Calculated properties

Compound & Space group & measured & Method & Remark & Result \\
\hline
VTaI$_6$ & P$\bar{3}$1m & - & r2SCAN+U+rVV10 & - & number of 5d electrons per tantalum atom in filled states 3.8; number of 3d electrons per vanadium atom in filled states 3.8; barycentre of the filled part of the V 3d band referenced to the valence band edge E$_v$ -1.89 eV; number of 5p electrons per iodine atom in filled states 5.2; barycentre of the filled part of the I 5p band referenced to the valence band edge E$_v$ -3.33 eV \\
AgPdBa$_2$ & P2$_1$/m & - & DFT-r2SCAN & - & bulk modulus K 27 GPa \\
RuCuF$_6$ & P$\bar{1}$ & - & r2SCAN+U & - & depth of the other spin channel's band edge below the valence band maximum 0.74 eV; onset of opposite-spin states above the bottom of the conduction band 1.47 eV \\
TiHf$_6$Sb$_2$ & P$\bar{6}$2m & - & DFT-r2SCAN & - & DOS at E$_F$ 0.34 per eV per atom \\
MoGe$_2$ & Pnma & - & DFT-r2SCAN & metallic, and in good metals electrons carry most of the heat & B/G 1.38; v$_l$ 6.31 km/s; transverse wave speed c$_T$ 3.83 km/s; average elastic wave velocity v$_m$ 4.23 km/s; Debye temperature T$_D$ 503 K; κ$_{min}$ 1.2 W/mK \\
CuAg2Zn8 & C2/m & - & DFT-r2SCAN & - & bare plasma frequency ω$_{pl}$ 8.08 eV; √⟨v_F²⟩ 13.0 ×10⁵ m/s; ρ$_{0λ}$ product 10.2 ×10⁻¹⁶ Ω m²; smallest principal plasma frequency 7.30 eV; Drude plasma energy (maximum over directions) 8.52 eV; resistivity scaling figure of merit ρλ for the best axis 9.36 ×10⁻¹⁶ Ω m² \\
ZnFe$_2$Cr & Cmm2 & - & DFT-r2SCAN & - & avg. Bader charge (Cr) 0.23 e; avg. Bader charge (Fe) -0.04 e; avg. Bader charge (Zn) -0.16 e \\
cubic AgCs$_2$SbBr$_6$ & - & - & r2SCAN+rVV10 & - & number of 5p electrons per cesium atom in filled states 6.0; barycentre of the filled part of the Cs 5p band referenced to the valence band edge E$_v$ -8.18 eV; number of 4d electrons per silver atom in filled states 9.9; barycentre of the filled part of the Ag 4d band referenced to the valence band edge E$_v$ -3.32 eV; number of 5s electrons per antimony atom in filled states 1.9; barycentre of the filled part of the Sb 5s band referenced to the valence band edge E$_v$ -8.42 eV \\
Sn$_4$GaAu$_3$Ba$_2$ & P$\bar{4}$m2 & - & DFT-r2SCAN & - & formation energy per atom -0.61 eV per atom \\
Mn$_3$V$_2$Nb & P4/mmm & - & DFT-r2SCAN & - & unscreened free-carrier plasma energy ħω_p 2.58 eV; minimum Drude plasma frequency over polarization directions 0.96 eV; energy of the lowest plasmon mode 15.61 eV; fraction of incident sunlight absorbed by an opaque specimen 41 %; luminous transmittance T$_{lum}$ for a 10 nm thin film 17 %; hyperbolic spectral bandwidth Δ(ħω) 0.00 eV \\
RbBaPuBr6 & P-31c & - & r2SCAN+U & - & saturation magnetisation μ_0M_s 0.15 T \\
C12H16Cl2N2Si & P-1 & - & r2SCAN+rVV10 & - & mean N Bader volume 12.3 Å3; mean H Bader volume 6.6 Å3; mean Si Bader volume 4.0 Å3; mean C Bader volume 10.2 Å3; mean Cl Bader volume 32.6 Å3 \\
PuK$_2$RbI$_6$ & R3 & - & r2SCAN+U & - & modulus of the Pu atomic spin moment with SO coupling 4.76 μ_B; total spin magnetic moment with spin-orbit coupling 4.86 μB per formula unit \\
BaSbS2F & P-1 & - & r2SCAN+rVV10 & - & calculated E$_{gap}$ 1.92 eV \\
GaZn$_5$ & Amm2 & - & DFT-r2SCAN & - & real part of the dielectric constant at a wavelength of 633 nm -22; Im(ε) at 633 nm 53 \\
Al$_3$Au$_4$Ca$_2$ & Cmce & - & DFT-r2SCAN & - & calculated E$_{gap}$ 0.00 eV \\
Zr$_5$Te$_6$ & P$\bar{3}$m1 & - & r2SCAN+rVV10 & - & mean Zr Bader volume 16.5 Å3; mean Te Bader volume 33.6 Å3 \\
3R-MoS$_2$ & R3m & MoS2 (P63/mmc): electron mass = 0.85 m_e (approximate, electron-doped surface layer, density of order 1e13 cm-2, ARPES) & r2SCAN+rVV10 & - & electron mass m* in the basal (ab) plane 0.56 m_e; m$_e$*[001] 1.6 m_e \\
AuGaSe2 & Cc & - & r2SCAN+rVV10 & - & calculated E$_{gap}$ 1.36 eV \\
Sr2SnBiAs & P21/m & - & r2SCAN+rVV10 & - & nearest-neighbour Sn–As distance 2.70 Å; nearest-neighbour Sn–Bi distance 2.98 Å; nearest-neighbour Sr–As distance 3.01 Å \\
La$_2$GeTe & R$\bar{3}$m & - & r2SCAN+rVV10 & - & interband ε$_2$ at 3 eV 9.5; interband ε$_2$ at 5 eV 9.6 \\
La$_3$AsS$_2$ & Immm & - & DFT-HSE06 & - & calculated E$_{gap}$ 0.00 eV \\
Ga$_2$RhLa & Cmmm & - & DFT-r2SCAN & - & number of 4s electrons per gallium atom in filled states 1.1; DOS-weighted average of E − E$_F$ over occupied Ga 4s states -6.53 eV; number of 4p electrons per gallium atom in filled states 2.1; DOS-weighted average of E − E$_F$ over occupied Ga 4p states -2.59 eV \\
SnGeSb$_2$ & R$\bar{3}$m & - & DFT-HSE06 & - & calculated E$_{gap}$ 0.00 eV \\
SnIn$_2$Au$_2$Ag$_7$ & Imm2 & - & DFT-r2SCAN & - & unscreened free-carrier plasma energy ħω_p 5.99 eV; minimum Drude plasma frequency over polarization directions 4.63 eV; quasi-static Q$_{LSPR}$ (−ε$_1$/ε$_2$) at 633 nm 1.0; fraction of incident sunlight absorbed by an opaque specimen 25 %; luminous transmittance T$_{lum}$ for a 10 nm thin film 30 %; hyperbolic spectral bandwidth Δ(ħω) 0.00 eV \\
Au$_{12}$Ag$_3$Ti & P4/mmm & - & DFT-r2SCAN & - & Ti 3d PDOS at E$_F$ (states/eV/Ti atom) 1.67; Ag 4d PDOS at E$_F$ (states/eV/Ag atom) 0.022; Au 5d PDOS at E$_F$ (states/eV/Au atom) 0.12 \\
C$_{16}$H$_{16}$N$_4$OS & P$\bar{1}$ & - & r2SCAN+rVV10 & - & energy above hull (E$_{hull}$) 226 meV/atom; cohesive energy per atom 4.94 eV per atom; theoretical density 1.40 g/cm³ \\
GaRb$_4$Br$_5$ & I4 & - & r2SCAN+rVV10 & - & barycentre of the filled part of the Br 4p band referenced to the valence band edge E$_v$ -1.63 eV \\
CsGaAl2I8 & R-3 & - & r2SCAN+rVV10 & - & avg. Bader charge (Cs) 0.85 e; avg. Bader charge (Ga) 0.59 e; avg. Bader charge (Al) 2.19 e; avg. Bader charge (I) -0.73 e \\
Ga$_5$Au$_7$La & Imm2 & - & DFT-r2SCAN & - & CIELAB lightness 88; a* (CIELAB colour) 0.00; CIE b* 6; CIELAB chroma C* 6 \\
Ru5Ir & Cm & - & DFT-r2SCAN & - & optical absorption per unit volume of a small spherical particle in water between 400 and 700 nm 5.4 μm²/μm³; optical absorption per unit volume of a small spherical particle in water between 700 and 1350 nm 3.1 μm²/μm³ \\
Y$_2$La$_2$Si$_2$O & I4/mmm & - & DFT-r2SCAN & - & number of 5d electrons per lanthanum atom in filled states 2.0; DOS-weighted average of E − E$_F$ over occupied La 5d states -1.84 eV; number of 4f electrons per lanthanum atom in filled states 0.1; DOS-weighted average of E − E$_F$ over occupied La 4f states -1.45 eV; number of 4d electrons per yttrium atom in filled states 1.8; DOS-weighted average of E − E$_F$ over occupied Y 4d states -3.25 eV \\